First-principles data

Pm-3m ScPt3(110) on Pnma GdScO3(001) was studied in r2SCAN+rVV10 (remark: this method failed a lab check: work of separation), where its work of separation equals 2.20 J/m^2.